Simulation summary

## dissociation of adsorbed MoO2F2 into adsorbed MoOF2 and O on Zn-precovered Mo(110) (14.3 Zn atoms per nm²), 1.12 nm² cell
rev-vdW-DF2 results
remark: the barrier may be too high, as the path starts above the reactants' lowest state
Mo–O distance in the transition state, breaking bond: 3.13 Å
absolute value of the transition-state imaginary frequency, frozen slab: 36 cm-1
net adsorbate charge at the transition state from Bader analysis: -1.38 e
zero-point energy correction to the forward activation energy: -0.03 eV